Ge₃Si (P4̄m2, no. 115) by r²SCAN => incompressibility 78 GPa